DFT results

According to r2SCAN, ScCoSi [Pnma, #62] has an electronic DOS in a window of about ±0.4 eV centered on the Fermi energy of 0.466 states/eV per atom.
According to LDA, Cd substituting for Al (site 1 of 3) in ScAl3N4 [P3m1] (1 in 12) has a largest local spin magnetic moment μ_spin of 0.301 Bohr magnetons.
According to vdW-DF-C09, a neutral N vacancy in spinel Sn3N4 [Fd-3m] (28-atom cell, Sn-rich) (remark: doubtful: it includes the strain energy of another functional's geometry) has a formation energy of 1.42 eV.
According to SevenNet-0 (machine-learned potential), SnGeO4 [Cmmm] has a formation energy per atom of -1.64 eV atom⁻¹.
According to optB88-vdW, a nanosheet of HfTaTe4 [P2/m, #10] (thickness of 2 layers) has an electronic DOS in a window of about ±0.2 eV centered on the Fermi energy of 0.533 states/eV per atom.
At the LDA level, a (001)-oriented surface of rocksalt hafnium(IV) carbide [Fm-3m, #225] (11.5 Å slab) shows a calculated band-gap energy of 0.00 eV.
At the r2SCAN level, indium triphosphide [R-3m, #166] shows an electronic DOS in a window of about ±0.4 eV centered on the Fermi energy of 0.104 states/eV per atom.
According to MACE-MPA-0 (machine-learned potential), Si replacing Al (Si_Al) in ordered In0.5Al0.5P [P-4m2, #115] (substituted fraction x = 1/8) has a substitution energy of 1.27 eV.
At the PBEsol level, a (100) thin film of ordered Zr0.5Ti0.5Si (~7 Å thick, indexed on the ordered crystal's axes, outermost Ti replaced by W) shows a work function Φ of 4.10 eV.
According to PBE+D3(BJ), neutral antisite Ta on the W sublattice (Ta_W) (site 1 of 3) in TaW3Se8 [Pmm2, #25] (24-atom simulation cell) (remark: doubtful) has an electronic DOS in a window of about ±0.4 eV centered on the Fermi energy of 0.307 states/eV per atom.
At the PBEsol level, a (100)-oriented surface of rutile-type zirconium(IV) oxide (9.7 Å slab) shows an ionization energy of 7.60 eV.
According to PET-OMat-S (machine-learned potential), HfMn3Fe3Si6 [P2] (remark: not the ground state) has a mean atomic volume of 12.5 Å³/atom.